First-principles data

Task: estimate the hybrid DFT (HSE06) result for Ca2Y2Mn2O9 (P321).
Answer: volume 12 A^3/atom

Task: estimate the hybrid DFT (HSE06) result for KBa5PoB3O9 (P63mc).
Answer: volume 20 A^3/atom

Task: estimate the DFT (r2SCAN) result for Nb12N13 (C2/m).
Answer: volume 11 A^3/atom

Q: What does DFT (r2SCAN) give for Au2Ir2RhZr (C2/m)?
A: The volume is 16 A^3/atom.

Q: What does DFT (r2SCAN) give for Th3Sb2Te (Immm)?
A: The volume is 32 A^3/atom.

Task: estimate the DFT (r2SCAN) result for Th5Sc2S8 (Immm).
Answer: volume 23 A^3/atom

Q: What does DFT (r2SCAN) give for NiZr3Si3 (Pnma) (treated as non-magnetic)?
A: The volume is 19 A^3/atom.

Q: What does DFT (r2SCAN) give for NaGe2 (C2/m)?
A: The volume is 24 A^3/atom.

Q: What does r2SCAN+rVV10 give for ZrGaTe3 (R-3)?
A: The volume is 31 A^3/atom.

Task: estimate the r2SCAN+rVV10 result for InScSi2Se6 (R3).
Answer: volume 25 A^3/atom

Task: estimate the r2SCAN+rVV10 result for Cu3La3Sb4 (R-3m).
Answer: volume 26 A^3/atom

Task: estimate the DFT (r2SCAN) result for ZrMg2O4 (P4122).
Answer: volume 12 A^3/atom